| crystal | space group | functional | result |
|---|---|---|---|
| ZrCaCsF7 | Cmcm, no. 63 | r2SCAN shifted to the HSE06 gap | long-wavelength refractive index 1.48; ε_inf 2.20; index of refraction n for 589 nm light 1.49; Δn(λ → ∞) 0.011; refractive-index anisotropy at 589 nm 0.011; Abbe number Vd 87 |
| Sc5Al2Te2 | Cmce | r2SCAN | atomic volume 22.8 Å³ per atom |
| C10H8MnN6O4S2 | P-1, no. 2 | r2SCAN+rVV10 | N 2p orbital occupancy per atom 2.8; N 2p-band center vs. VBM (occupied states) -6.41 eV; H 1s orbital occupancy per atom 0.6; H 1s-band center vs. VBM (occupied states) -7.78 eV; S 3p orbital occupancy per atom 4.3; S 3p-band center vs. VBM (occupied states) -2.58 eV |
| AcCmN2 | R-3m | r2SCAN | ⟨V_Bader⟩(Ac) 22.3 Å³; average QTAIM atomic volume of Cm 18.7 Å³; ⟨V_Bader⟩(N) 16.4 Å³ |
| NiN2H6Br2 | C2/m, no. 12 | r2SCAN+U+rVV10 | energy offset ΔE to the next same-spin valence band 0.13 eV |
| Cu5Y4Ca | P4/mmm, no. 123 | r2SCAN | wavelength of the reflectance dip 420 nm; R at the reflectance dip 31 % |
| PuNi2O6 | Pnnm, no. 58 | r2SCAN+U | density of states at the Fermi level 0.30 per eV per atom |
| Rh2CuAg3O6 | C2/m, no. 12 | r2SCAN+U | O 2p orbital occupancy per atom 4.9; normalized first moment of the occupied O 2p projected density of states about EF -4.55 eV |
| Ag3F2 | I4/mmm, no. 139 | r2SCAN | lightness in the CIE L*a*b* color space 44; redness (a*) -1; b* value -11; chroma (C*ab) 11 |
| ZrZnO3 | R-3c, no. 167 | GW (G0W0 from r2SCAN) | theoretical smallest direct gap 5.77 eV; Z_VBM 0.77; QP weight at the CBM 0.83; bandgap calculated with spin–orbit coupling (SOC) 5.70 eV; theoretical lowest direct bandgap including spin-orbit interaction 5.77 eV |
| Ir2Rh5Fe | I4/mmm, no. 139 | r2SCAN | ρλ along the worst axis 10.4 ×10⁻¹⁶ Ω m² |
| AlRh8 | I4/mmm, no. 139 | r2SCAN | R at λ = 450 nm 72 %; R at λ = 550 nm 75 %; R at λ = 633 nm 77 %; R at λ = 650 nm 77 % |
| ZnAuIrNb | P4mm, no. 99 | r2SCAN | plasma energy 5.46 eV; √⟨v_F²⟩ 6.40 ×10⁵ m/s; electrical resistivity times electron MFP 11.2 ×10⁻¹⁶ Ω m²; ωp,min 4.64 eV; maximum plasma energy ħω_p 5.83 eV; electrical resistivity times electron mean free path (ρ·λ) for transport along the best axis 9.35 ×10⁻¹⁶ Ω m² |
| Os2Ti5 | R-3m, no. 166 | r2SCAN | wavelength of the reflectance dip 700 nm; R at the reflectance dip 48 % |
| BaCeCuS4 | P21/m | r2SCAN | R at λ = 450 nm 21 %; R at λ = 550 nm 26 %; R at λ = 633 nm 32 %; R at λ = 650 nm 32 % |
| AgTlLiCl3 | P21/m, no. 11 | r2SCAN+rVV10 | hole eff. mass (b direction) 2.1 m₀; valence-band hole effective mass at an angle of 2° to a 4.2 m₀; hole effective mass mh* at 2° from the (001) normal 12 m₀ |